Computed values

melt-quenched amorphous tantalum titanium aluminum oxide (Ta0.5Ti0.29Al0.21O2.145) was studied in r2SCAN+rVV10 (remark: a learned potential made the glass; this method failed its lab check; its conductivities tend to be low), where its Allen-Feldman thermal conductivity at 300 K equals 0.769 W/(m K) and its Dth at 300 K equals 0.333 mm²/s. Within r2SCAN+rVV10, melt-quenched amorphous AlSiON (20.9 at.% Al, 20.1 at.% Si, 33.6 at.% O and 25.3 at.% N) (remark: a learned potential made the glass; this method failed its lab check; its conductivities tend to be low) is found to have an Allen-Feldman thermal conductivity at 300 K of 1.29 W/(m K) and a Dth at 300 K of 0.597 mm²/s. Within r2SCAN+rVV10, melt-quenched amorphous Se-As-Sn (25 at.% As and 7 at.% Sn, balance Se) (remark: a learned potential made the glass; this method failed its lab check; its conductivities tend to be low) is found to have an Allen-Feldman thermal conductivity at 300 K of 0.149 W/(m K) and a Dth at 300 K of 0.112 mm²/s. Within r2SCAN+rVV10, amorphous In88Al6Si6 oxide (remark: a learned potential made the glass; this method failed its lab check; its conductivities tend to be low) is found to have an Allen-Feldman thermal conductivity at 300 K of 0.745 W/(m K) and a Dth at 300 K of 0.305 mm²/s. melt-quenched amorphous tantalum titanium germanium oxide (Ta0.71Ti0.17Ge0.12O2.355) was studied in r2SCAN+rVV10 (remark: a learned potential made the glass; this method failed its lab check; its conductivities tend to be low), where its Allen-Feldman thermal conductivity at 300 K equals 0.661 W/(m K) and its Dth at 300 K equals 0.306 mm²/s. Within r2SCAN+rVV10, melt-quenched amorphous indium tin silicon oxide (In0.49Sn0.39Si0.12O1.755) (remark: a learned potential made the glass; this method failed its lab check; its conductivities tend to be low) is found to have an Allen-Feldman thermal conductivity at 300 K of 0.735 W/(m K) and a Dth at 300 K of 0.307 mm²/s. Within r2SCAN+rVV10, melt-quenched amorphous Ge-As-Se (33 at.% As and 32 at.% Se, balance Ge) (remark: a learned potential made the glass; this method failed its lab check; its conductivities tend to be low) is found to have an Allen-Feldman thermal conductivity at 300 K of 0.196 W/(m K) and a Dth at 300 K of 0.130 mm²/s. amorphous In82Zn12W6 oxide was studied in r2SCAN+rVV10 (remark: a learned potential made the glass; this method failed its lab check; its conductivities tend to be low), where its Allen-Feldman thermal conductivity at 300 K equals 0.752 W/(m K) and its Dth at 300 K equals 0.303 mm²/s.